{"formula": "glassy Ge36As18Te46", "xc": "r2SCAN with HSE06's shift", "remark": "a learned potential made the glass", "n(1550 nm)": 4.497}
{"formula": "glassy Si27Sb28Te10Se35", "xc": "r2SCAN with HSE06's shift", "remark": "a learned potential made the glass", "n(1550 nm)": 3.633}